Simulation summary

band alignment (HSE06, as a correction to r2SCAN+rVV10) gives a (100)-oriented surface of SiBAsO6 (No. 4) (against: CdTe) a barrier for electrons from CdTe by HSE06 at the most stable face of -0.15 eV, a barrier for holes from CdTe by HSE06 at the most stable face of 5.33 eV and a limiting barrier from CdTe by HSE06 of -0.15 eV. HSE06 gives GdO(OH) (No. 11) a computed least direct gap of 5.59 eV. r2SCAN predicts that NaLa2Th2B (P-3m1) has a bulk modulus of 24 GPa. HSE06 predicts that Ba6Hf3S13 (P2) has a computed least direct gap of 1.05 eV.